First-principles data

| Compound | Functional | Remark | Result |
|---|---|---|---|
| Pbam Bi$_{2}$Al$_{4}$O$_{9}$(010) with an I4mm BaSrTi$_{2}$O$_{6}$(100) [perovskite (110)] overlayer | r²SCAN+rVV10 | - | work of separation 0.43 J/m²; interface dipole -0.35 eV |
| R-3m NaHF$_{2}$(01-12) with an Ia-3d Y$_{3}$Al$_{5}$O$_{12}$(110) overlayer | r²SCAN+rVV10 | - | work of separation 1.11 J/m²; interface dipole 1.58 eV |
| Au(111)/β-NaFeO2-structured LiGaO$_{2}$(100) | r²SCAN+rVV10 | this method failed a lab check: a work of adhesion's change between two substrates | work of separation 0.65 J/m²; work of adhesion (at most twice the metal's surface energy) 0.65 J/m²; contact angle 118 degrees |
| Fddd InOF(101) with a Pn-3m Cu$_{2}$O(110) overlayer | r²SCAN+rVV10 | - | work of separation 1.04 J/m²; interface dipole -0.58 eV |
| P3$_{1}$21 GaPO$_{4}$(10-10) with a R-3 CaPtF$_{6}$(01-12) overlayer | r²SCAN+rVV10 | - | work of separation 0.40 J/m²; interface dipole 1.00 eV |
| P3$_{1}$21 GeO$_{2}$(10-11) with a Pm-3m MgAg(100) overlayer | r²SCAN+rVV10 | this method failed a lab check: work of separation | work of separation 2.12 J/m² |
| R3m NiS(11-20) with a Fm-3m PtIn$_{2}$(111) overlayer | r²SCAN+rVV10 | - | work of separation 1.16 J/m²; shortest distance across 2.39 Å; contact potential -1.28 eV |
| P3$_{1}$21 GeO$_{2}$(10-11) with a P-4m2 AlInAs$_{2}$(100) [zincblende (110)] overlayer | r²SCAN+rVV10 | - | work of separation 1.18 J/m²; interface dipole -0.39 eV |
| Pnma LaYO3(100) on P-4m2 AlGaAs2(001) [zincblende (100)] | r²SCAN+rVV10 | - | work of separation 1.46 J/m²; interface dipole -2.05 eV |
| Fd-3m ZnGa$_{2}$O$_{4}$(100) with a P4/nmm CaHCl(001) overlayer | r²SCAN+rVV10 | - | work of separation 0.37 J/m²; interface dipole -0.93 eV |
| P3$_{1}$21 GeO$_{2}$(10-11) with a Pm-3m FeNi$_{3}$(100) overlayer | r²SCAN+rVV10 | this method failed a lab check: work of separation | work of separation 2.05 J/m² |
| Pd(001) on TiO2(110) (rutile structure) | r²SCAN+rVV10 | this method failed a lab check: a work of adhesion's change between two substrates | work of separation 0.95 J/m²; work of adhesion (at most twice the metal's surface energy) 0.95 J/m²; contact angle 122 degrees |
| P4/mmm TiAlN$_{2}$(001) [rock salt (100)] with a P4/mmm MnPt(001) overlayer | r²SCAN+rVV10 | - | work of separation 3.58 J/m²; contact potential 3.59 eV |
| I41md NbAs(001) on Pbcn Mo2C(111) | r²SCAN+rVV10 | the work of separation and contact potential missed their lab checks | work of separation 2.84 J/m²; contact potential 0.51 eV |
| I4$_{1}$md TaAs(001) with a P4/mmm MnAl(001) overlayer | r²SCAN+rVV10 | - | work of separation 2.57 J/m² |
| Au(001)/orthorhombic perovskite-structured LaScO$_{3}$(010) | r²SCAN+rVV10 | this method failed a lab check: a work of adhesion's change between two substrates | work of separation 0.66 J/m²; work of adhesion (at most twice the metal's surface energy) 0.66 J/m²; contact angle 119 degrees |
| Im-3m Mo(100) on Ia-3 In2O3(100) | r²SCAN+rVV10 | this method failed a lab check: work of separation | work of separation 2.86 J/m² |
| C2/c SnNb$_{2}$O$_{6}$(001) with an I-42d SiO$_{2}$(101) overlayer | r²SCAN+rVV10 | - | work of separation 1.54 J/m²; interface dipole -0.15 eV |
| P3$_{2}$21 SiO$_{2}$(01-11) with a P4$_{2}$/mnm MgF$_{2}$(100) overlayer | r²SCAN+rVV10 | - | work of separation 1.03 J/m²; interface dipole 0.70 eV |
| Cmcm TlI(010) with a P3$_{1}$21 IrGe$_{4}$(0001) overlayer | r²SCAN+rVV10 | this method failed a lab check: work of separation | work of separation 0.44 J/m² |
| Pm-3m LaPb$_{3}$(100) with a P2$_{1}$2$_{1}$2 Pd$_{7}$Se$_{4}$(010) overlayer | r²SCAN+rVV10 | the work of separation and contact potential missed their lab checks | work of separation 2.05 J/m²; contact potential 1.86 eV |